Computed values

At the r2SCAN+rVV10 level, C12H12CuN8 [P-1] shows a saturation magnetization of 0.037 T. At the r2SCAN+U level, KCo4(PO4)3 [Pnnm] shows a saturation magnetization of 0.28 T. At the r2SCAN meta-GGA level, ordered MnNi2Ga0.5Al0.5 [P4/mmm] shows a saturation magnetization of 1.17 T and a DOS spin polarization at E_F of -10 %. According to r2SCAN+U, CrAm2TaO6 [C2/m] has a saturation magnetization of 1.05 T and a DOS spin polarization at E_F of 100 %. According to r2SCAN+U+rVV10, Cs2KVI6 [C2/m] has a saturation magnetization of 0.053 T. According to r2SCAN meta-GGA, Ba4GdPd3O12 [C2/m] has a saturation magnetization of 0.23 T and a DOS spin polarization at E_F of 89 %. At the r2SCAN+rVV10 level, Y4Bi2N [I4/mmm] shows a saturation magnetization of 0.097 T and a DOS spin polarization at E_F of -29 %. At the r2SCAN+U level, PbPuCl6 [R-3] shows a saturation magnetization of 0.19 T. According to r2SCAN meta-GGA, Mn2FeAs2 [Ibam] has a saturation magnetization of 0.82 T and a DOS spin polarization at E_F of 79 %. At the r2SCAN meta-GGA level, ScFeGa [C2/m] shows a saturation magnetization of 0.42 T and a DOS spin polarization at E_F of 3 %. According to r2SCAN meta-GGA, Y3Ru8B6 [Fmmm] has a saturation magnetization of 0.043 T and a DOS spin polarization at E_F of -21 %. According to r2SCAN meta-GGA, CoNiIr [Cmcm] has a saturation magnetization of 1.10 T and a DOS spin polarization at E_F of -48 %.